[r²SCAN with HSE06 band edges] HfZn on amorphous HfO2 (remark: a learned potential made the glass; doubtful): EF − Ev at the interface = 4.303 eV
[r²SCAN with hybrid band edges] interface between a-Si0.7Ga0.3O1.13N0.48 and GaN (remark: a learned potential made the glass): valence band offset (VBO, barrier for holes) = 0.501 eV
[r²SCAN with HSE06 band edges] IrSi3 gate on a-ZrO2 (remark: a learned potential made the glass; doubtful): EF − Ev at the interface = 4.084 eV
[r²SCAN with HSE06 band edges] crystalline Mo3HfN4 on amorphous ZrO2 with 4.5 O/nm² between them (remark: a learned potential made the glass; doubtful): EF − Ev at the interface = 3.094 eV
[r²SCAN with hybrid band edges] amorphous Mg0.7Si0.3O1.3 on 4H-SiC (remark: a learned potential made the glass): valence band offset (VBO, barrier for holes) = 3.084 eV
[r²SCAN with HSE06 band edges] largely disordered Lu3W on amorphous HfSiO4 with 7 O/nm² between them (remark: a learned potential made the glass; doubtful): EF − Ev at the interface = 5.198 eV
[r²SCAN with HSE06 band edges] crystalline NbC on amorphous Al2O3 with 2 O/nm² between them (remark: a learned potential made the glass; doubtful): EF − Ev at the interface = 3.029 eV
[r²SCAN+rVV10 with HSE06 band edges] ML PbI2/VN(100) (remark: this method failed a lab check: a barrier's change between two contacts, against spectra): EF − Ev at the interface = 2.904 eV
[r²SCAN+rVV10 with HSE06 band edges] orthorhombic VB(010)/rhombohedral Bi2Se3(0001) (remark: this method failed a lab check: a barrier's change between two metals on one substrate): EF − Ev at the interface = 0.92 eV
[r²SCAN with hybrid band edges] interface between a-Ti0.9Nb0.1O2.05 and GaN (remark: a learned potential made the glass): valence band offset (VBO, barrier for holes) = 0.887 eV
[r²SCAN with HSE06 band edges] FePb gate on a-SiO2 (remark: a learned potential made the glass; doubtful): EF − Ev at the interface = 5.227 eV
[r²SCAN with HSE06 band edges] GaRu gate on a-HfO2 (remark: a learned potential made the glass; doubtful): EF − Ev at the interface = 3.905 eV